At the BLYP level, La2ZnCd (space group Pmm2) (remark: doubtful: it includes the strain energy of another functional's geometry) shows an E_form of -0.32 eV atom⁻¹.
At the PET-MAD-S 1.6+D3(BJ) (machine-learned potential) level, Sr2TiO4 (space group Pbam) shows a K0 of 127 GPa.